r2SCAN molecular dynamics predicts that the recoil ejection of SiF from the surface of Si(111):H (1 H per top Si) after H → F exchange at 5.2 sites/nm² (SiF with 3 Si-Si bonds to the surface given 7.459 eV of translational energy straight out along the normal, its Si starting 1.62 Å under the highest atom, single run in a 1.15 nm² cell at 0 K) has a net rise of the SiF over the first 146.8 fs of 3.52 angstrom.